Computed values

formula, space group, case, theory, remark, result
polar Pca2₁ phase of Hf0.5Zr0.5O2 with 6.25 cat.% Mg and compensating vacancies on 3.12% of O sites, -, "0% biaxially strained (111) film, disorder represented by a single Hf15Zr15Mg2O62 SQS, concerted polarization flip, polar and spacer layers exchanging roles", PBEsol, the same calculation in r2SCAN+rVV10 missed its lab check; real films switch at far lower fields, "forward intrinsic coercive field (maximum-slope estimate from the switching path) 9.2 MV/cm; ideal coercive field from the steepest point of the switching energy profile, backward 4.4 MV/cm"
Ta-site Nb in amorphous Ta40W35Si25, -, site average, r2SCAN, not checked against measurements; a learned potential made the glass; only 2 sites gave a value, substitution energy relative to bulk Nb and bulk Ta -0.05 eV
gaseous InCl2(hmds), -, name: (bis(trimethylsilyl)amido)dichloroindium, G0W0@ωB97X-D3(BJ)//ωB97X-D3(BJ), not checked against measurements, "ionisation energy of occupied level 8, counted from the highest, degenerate levels grouped 12.4 eV; ionisation energy of occupied level 9, counted from the highest, degenerate levels grouped 12.5 eV; ionisation energy of occupied level 10, counted from the highest, degenerate levels grouped 13.8 eV; ionisation energy of occupied level 11, counted from the highest, degenerate levels grouped 14.1 eV; ionisation energy of occupied level 12, counted from the highest, degenerate levels grouped 14.5 eV; ionisation energy of occupied level 13, counted from the highest, degenerate levels grouped 14.9 eV"
sphalerite (zinc sulfide), -, platinum atom occupying a zinc lattice site, HSE06, -, photoluminescence linewidth at room temperature for recombination of a valence-band hole with the defect in charge state -1 0.46 eV
"(0001) face of hexagonal-phase La2O3 after hydroxylation, with OH at an areal density of 10.0 nm⁻²", -, "surface O atom (bonded to 2 La, and to Ta of the adsorbate; 0.2 Å below the adsorbate-free surface's top heavy atom) beside the adsorbed product of the step O-Ta(NtBu)(NEt2)2* + H2O → O-Ta(NtBu)(NEt2)(OH)* + HNEt2 (earlier: Ta(NtBu)(NEt2)3 binds at O-H and loses NEt2 as HNEt2), surface concentration Γ = 0.83 nm⁻²", r²SCAN ΔSCF on r²SCAN+rVV10 geometries, "its lab check passed, but had no case like this; one of several forms of this termination; the surface is metastable, as it has a lower form; the substrate's O line converged slowly; the product may have lower forms", initial-state contribution to the O 1s core-level shift relative to the substrate peak 0.68 eV
diamond-cubic germanium, No. 227, "silicon substitutional complexed with a nitrogen substitutional, at the measured lattice, charge 0, spin 1/2, about Cs symmetry, nucleus: Ge with 4 Ge at 2.44 to 2.45 Å, 2.44 Å from the atom with the most spin", HSE06, the isotropic part lacks core polarization, ⁷³Ge Fermi contact hyperfine interaction -3.73 MHz; anisotropic ⁷³Ge hyperfine coupling constant b (A∥ = a + 2b) -1.79 MHz
an intermediate of the gas-phase addition Nb((CH3)3CN)(N(CH3)2)3 + BCl3 → Nb(BCl2NC(CH3)3)(N(CH3)2)3Cl, -, "singlet, with both the old and the new bonds", ωB97X-D3(BJ), -, boron–chlorine distance for the bond that the reaction cleaves 1.97 angstrom; Mayer bond index of the B-Cl bond that the reaction cleaves 0.74; distance between the Nb and Cl atoms that become bonded in the reaction 2.62 angstrom; MBO of the Nb–Cl bond that forms in the reaction 0.62; distance between the B and N atoms that become bonded in the reaction 1.50 angstrom; MBO of the B–N bond that forms in the reaction 0.99
Si dangling bond (backed by three C) with As in place of the Si near the interface of nitrided SiO2 on the polar faces of 4H-SiC, -, "nitrided SiO2/4H-SiC interface 1 (Si face, (0001)), 0.7 Å into the 4H-SiC", TASK, one site in one model; one charge is only metastable; the same calculation in HSE06 missed its lab check, E(+2/+1) − E_V in terms of the 4H-SiC valence band edge -0.80 eV; E(+1/0) − E_V in terms of the 4H-SiC valence band edge -0.26 eV
Si–Si oxidation reaction between the HO2⁻ anion and the SiF3–SiH2SiH3 molecular cluster model of silicon in water, -, "3 more waters included explicitly, 1 mol dm⁻³ etchant, oxidation proceeds stepwise", ωB97M-V/C-PCM//B3LYP-D4, "this method missed its lab check; no saddle was found, so a constrained structure stands in for it", Gibbs free energy of the first transition state (Si-O bond formation and H transfer) relative to the separated reactants at 25 °C 22.1 kJ mol⁻¹
Zn2SnO4 (P4122) containing 7.7×10²⁰ cm⁻³ substitutional Zr on Sn sites (6.25% site fraction), -, "periodically doped with neutral impurities, r2SCAN cell parameters from before doping, excluding SOC", TASK on r²SCAN geometries, the same calculation in HSE06 missed its lab check, calculated change in E_g with doping (host-like valence edge to host-like conduction edge) 0.092 eV
In-Zn-O in the amorphous phase (In:Zn at. ratio 2:1), -, "O atom (bonded to 2 In and 1 Zn; 3.12 Å from the defect) at two interstitial H from a split H2 (charge 0; as one H on metal and a hydroxyl; the metals nearest to either H are Zn at 1.7 Å, In at 2.1 Å, In at 2.6 Å, In at 2.8 Å and In at 2.9 Å)", HSE06 on r²SCAN geometries, such values missed their lab check; a learned potential made the glass, C_Q(¹⁷O) 5.49 MHz
rutile tin dioxide, -, "zinc atom occupying a tin lattice site complexed with an antimony atom occupying a tin lattice site, charge +1, spin 1, about C1 symmetry, nucleus: Sn with 6 O at 2.00 to 2.14 Å, 2.14 Å from the atom with the most spin", r²SCAN on HSE06 geometries, -, Voronoi atomic spin population ρ -0.008 electrons